Computed values

CoNi₄Ga₅ in P4/mmm, No. 123; r2SCAN; absorption of a small sphere in water (400 to 700 nm): 21 μm²/μm³; absorption of a small sphere in water (700 to 1350 nm): 9.4 μm²/μm³
Fe₂HfSn in Fm3̄m, No. 225; r2SCAN; absorption of a small sphere in water (400 to 700 nm): 13 μm²/μm³; absorption of a small sphere in water (700 to 1350 nm): 5.4 μm²/μm³
Y₂MgPt₄Al₃ in P4̄m2, No. 115; r2SCAN; absorption of a small sphere in water (400 to 700 nm): 26 μm²/μm³; absorption of a small sphere in water (700 to 1350 nm): 5.2 μm²/μm³
LaNi₂In₃ in P6/mmm, No. 191; r2SCAN; absorption of a small sphere in water (400 to 700 nm): 18 μm²/μm³; absorption of a small sphere in water (700 to 1350 nm): 6.1 μm²/μm³
Rh₂PdPt₃ in P4/mmm, No. 123; r2SCAN; absorption of a small sphere in water (400 to 700 nm): 9.1 μm²/μm³; absorption of a small sphere in water (700 to 1350 nm): 1.6 μm²/μm³
SrPt4Si4 in I4/m; r2SCAN; absorption of a small sphere in water (400 to 700 nm): 7.9 μm²/μm³; absorption of a small sphere in water (700 to 1350 nm): 5.7 μm²/μm³
ZrNbSi₂ in Pmc2₁, No. 26; r2SCAN; absorption of a small sphere in water (400 to 700 nm): 14 μm²/μm³; absorption of a small sphere in water (700 to 1350 nm): 5.3 μm²/μm³
La₃Pd₄Zn₄ in Immm, No. 71; r2SCAN; absorption of a small sphere in water (400 to 700 nm): 21 μm²/μm³; absorption of a small sphere in water (700 to 1350 nm): 5.1 μm²/μm³